First-principles data

PBE0-D3(BJ)//ωB97X-D3(BJ) run on gas-phase adduct of RuF5 with HI preceding protonolysis to RuF4I and HF, spin quartet (remark: not checked against measurements) finished: enthalpy at 298 K relative to the separated reactants = -81.8 kJ/mol
HSE06 ΔSCF on r²SCAN geometries run on alpha-Al2O3 in R-3c, Ga on Al's site next to interstitial Cu, charge +1, atom: Cu with 6 O at 2.05 to 2.07 Å and 2 Al at 2.18 to 2.20 Å, part of the defect (remark: such values missed their lab check, which had only other elements) finished: core-level Cu 2p binding-energy shift (relative to Cu on Al's site at charge -2) = 2.77 eV
HSE06//r²SCAN+rVV10 run on initially bare Si0.5Ge0.5(100)-p(2×2) with buckled dimers after adsorption of 0.8 O per nm², removal of one surface atom as SiO(g), 1.23 nm^2 surface supercell (remark: not checked against measurements; a rebuilt layer, which a real surface needn't reach; an upper bound; one random arrangement of the alloy) finished: removal energy (at the easiest site found, with any ligands taken from the surface) = 3.94 eV
DD-PBE0 on HSE06 geometries run on ZB InP, Au_In, charge +1, spin 3/2, about Td symmetry, nucleus: P with 1 Au at 2.45 Å and 3 In at 2.58 Å, 2.45 Å from the atom with the most spin, mean of 4 alike (remark: the ground state is unsure) finished: net spin on the atom (in its Voronoi cell) = 0.317 electrons
r²SCAN+rVV10 run on ferroelectric orthorhombic (Pca2_1) HfO2(111) sandwiched between short-circuited V(111) electrodes, ferroelectric thickness 6 cation layers, mismatch strain applied to the bcc V metal, abrupt junctions, one domain, P referred to centrosymmetric cubic fluorite (remark: this method missed its lab check; an electrode reconstructed; includes any change in the interface's bonding) finished: change in the electron barrier on polarization switching (pointing away from the electrode minus toward it) = -0.18 eV, effective screening length = -0.024 Å
HISS run on Si dangling bond (backed by two O and one Si) with added O near the interface of SiO2 on Si(001) (model 2), at a depth of 0.9 Å in amorphous SiO2 from interface 1 (remark: one site in one model; a nearby site is lower; a lower state of another sort isn't counted; the site was built around H, so may be tight; a lower structure may be missing; the passivant also bonds to other atoms; not checked against measurements) finished: binding energy (positive if bound) relative to a free O atom (charge 0 before and after) = 6.75 eV, binding energy (positive if bound) relative to a free O atom (charge -1 before and after) = 7.13 eV
PBEsol on r²SCAN+rVV10 geometries run on ferroelectric orthorhombic (Pca2_1) Hf0.5Zr0.5O2(111) sandwiched between short-circuited Ir(111) electrodes, 6 cation planes thick, ordered alloy, fcc Ir strained to fit the film, abrupt single-domain model, polarization counted from cubic fluorite, with 1/2 O removed and 1/2 N added for each outermost cation at its top interface, polarized away from the top interface (remark: not checked against measurements) finished: shift of the top interface's electron barrier from the stoichiometric interface's = -0.13 eV
PW6B95-D3(BJ)//ωB97X-D3(BJ) run on product adduct in the gas-phase ligand-exchange reaction of TaH2(CH3)Cl2 with SiH4 to give TaH3Cl2 and SiH3CH3, 2S+1 = 1 (remark: not checked against measurements) finished: enthalpy at 298 K relative to the separated reactants = -38.8 kJ/mol